Q: What does r2SCAN+D3(BJ)-ATM give for monoclinic AlGaS3 (space group Cc, monoclinic) (+1.5% uniaxial strain along [001])?
A: The calculated smallest direct gap is 2.772 eV.

Q: What does GW (G0W0@r2SCAN) give for monoclinic Ge2Te5 (space group C2/m, monoclinic)?
A: The calculated smallest direct gap is 0.320 eV.

Task: estimate the DD-PBE0 result for Cs2K3NaH4F2 (space group C2) (+0.5% biaxial strain in the (001) plane).
Answer: calculated smallest direct gap 6.179 eV

Task: estimate the MS2 result for orthorhombic SnAg2STe2 (space group Cmc21, orthorhombic) (remark: doubtful: the gap is so narrow that the bands may be crossed or inverted).
Answer: calculated smallest direct gap 0.158 eV

Q: What does B3PW91 give for wurtzite BeO (space group P63mc, hexagonal) (-2.25% uniaxial strain along [0001], other dimensions held)?
A: The calculated smallest direct gap is 10.01 eV.
In the lab, unstrained BeO (P63mc) shows a band gap of 10.59 eV (ground-state structure, not zinc-blende; at Γ).

Q: What does HSE12 give for tetragonal GaFrO2 (space group I-42d, tetragonal) (-2.4% biaxial strain in the (001) plane)?
A: The calculated smallest direct gap is 5.107 eV.

Q: What does HSE give for triclinic GaSbSSe3 (space group P1, triclinic)?
A: The calculated smallest direct gap is 2.453 eV, the hole mass (harmonic mean over directions) is 0.567 m_e, the shear modulus (Hill average) is 9.76 GPa, the Young's modulus (Hill average) is 23.92 GPa, the Poisson's ratio (Hill average) is 0.226 and the longitudinal speed of sound in a polycrystal is 2.553 km/s.

Task: estimate the GW (G0W0@r2SCAN) result for orthorhombic Si2CN4 (space group Aea2, orthorhombic) (+2.25% shear strain between [001] and [100]).
Answer: calculated smallest direct gap 6.855 eV

Task: estimate the DSH result for BNbO4 (space group I41/amd).
Answer: calculated smallest direct gap 4.975 eV

Task: estimate the HSEsol result for tetragonal CdRb2F4 (space group I4/mmm, tetragonal) (+1.6% biaxial strain in the (001) plane).
Answer: calculated smallest direct gap 6.843 eV

Task: estimate the DFT-LDA result for tetragonal AlGa6N7 (space group I-4m2, tetragonal).
Answer: calculated smallest direct gap 1.996 eV

Q: What does rev-vdW-DF2 give for SrCuTeF (space group P4/nmm) (+2.4% uniaxial strain along [100])?
A: The calculated smallest direct gap is 1.293 eV.

Task: estimate the B1WC result for HgIn2SeTe3 (space group P1).
Answer: calculated smallest direct gap 1.265 eV

Task: estimate the M05 result for trigonal Au2CaBaP2 (space group P-3m1, trigonal).
Answer: calculated smallest direct gap 1.071 eV

Q: What does HISS give for AgLa2C3O9F (space group P-6m2)?
A: The calculated smallest direct gap is 5.932 eV.

Task: estimate the HSE result for tetragonal CdAg2SiTe4 (space group I-42m, tetragonal) (on the lattice of Ag2CdGeTe4).
Answer: calculated smallest direct gap 1.048 eV